Within r²SCAN+rVV10, PdZnO2 (space group R-3m) (+5.4% shear strain between [1-100] and [0001]) is found to have a mean density of states in a window of roughly ±0.2 eV centred on EF of 0.666 states/eV per atom and an average band velocity magnitude at EF of 3.767 10⁵ m/s.

Sn₆CoLa (space group P4/mmm, #123) was studied in r²SCAN, where its mean density of states in a window of roughly ±0.2 eV centred on EF equals 0.778 states/eV per atom.

Within r²SCAN+SOC, B19 TiPd (space group Pmma) (+1% uniaxial strain along [001], other dimensions held) is found to have a mean density of states in a window of roughly ±0.2 eV centred on EF of 1.028 states/eV per atom and an average band velocity magnitude at EF of 3.237 10⁵ m/s.

Within rev-vdW-DF2, ordered BaSi₀.₂₅Ge₀.₇₅ (space group Cm, #8) (-0.8% [010] uniaxial strain) is found to have a mean density of states in a window of roughly ±0.2 eV centred on EF of 0.352 states/eV per atom.